{"formula": "hexagonal Zr4SnPN2", "sg": "P-6m2", "case": "(11-20) facet, t_film = 5.0 Å", "xc": "HSE12s", "density of states within about 0.2 eV of the Fermi level [states/eV per atom]": 0.445}
{"formula": "AlB2-type TiB2", "sg": "P6/mmm", "case": "point defect Br(B), 1 of 16 replaced", "xc": "HSE06 hybrid DFT", "density of states within about 0.4 eV of the Fermi level [states/eV per atom]": 0.299}
{"formula": "ZrTi2Sn2S10", "sg": "C2/m", "xc": "r²SCAN+D3(BJ)", "mean spacing of the layers [Å]": 5.864}
{"formula": "monoclinic Mn2Ni4Zn3 intermetallic", "sg": "C2/m", "case": "(001) facet, t_film = 7.4 Å", "xc": "HISS", "remark": "doubtful: it includes the strain energy of another functional's geometry", "surface energy [J/m²]": 1.57}
{"formula": "orthorhombic ordered AlP0.75As0.25", "sg": "Amm2", "case": "point defect V(P)^{0} (site 1 of 4), 32-atom host supercell, chemical potentials taken from the elemental phases", "xc": "r2SCAN meta-GGA", "formation energy [eV]": 4.76}
{"formula": "MgSc2Ni", "sg": "P4/mmm", "case": "Ag substituting for Mg, 1 in 8", "xc": "r2SCAN meta-GGA", "lattice constant a [Å]": 3.201, "lattice constant c [Å]": 7.522, "mean distance from the doped site to its 12 nearest neighbours [Å]": 3.163, "change in volume per atom [%]": -2.250}
{"formula": "cubic NH4At", "sg": "P-43m", "case": "(110) facet, t_film = 15.4 Å", "xc": "r2SCAN meta-GGA", "calculated smallest direct gap [eV]": 2.840}
{"formula": "tetragonal Ba2AgIn3Sn4 intermetallic", "sg": "P-4m2", "case": "point defect Ag(In)^{0} (5-fold site), 30-atom host supercell, chemical potentials taken from the elemental phases", "xc": "r²SCAN+SOC", "remark": "doubtful: it includes the strain energy of another functional's geometry", "formation energy [eV]": -0.26}
{"formula": "tetragonal tin titanium oxide Sn2TiO4", "sg": "P4_2/mbc", "case": "point defect Ta(Sn), 1 of 8 replaced", "xc": "MS-B86bl", "remark": "doubtful: it includes the strain energy of another functional's geometry", "substitution energy [eV]": 0.89}
{"formula": "Cs2PbGeSb2", "sg": "Cm", "xc": "PET-MAD-S 1.6+D3(BJ) (machine-learned potential)", "volume [Å³ per atom]": 39.2}
{"formula": "SnGeSb4Te8", "sg": "C2/m", "xc": "r²SCAN+rVV10", "hole mass (harmonic mean over directions) [m_e]": 0.082}
{"formula": "tetragonal Sc2NiAg intermetallic", "sg": "P4/mmm", "case": "(110) facet, t_film = 4.5 Å", "xc": "BEEF-vdW", "work function [eV]": 3.41}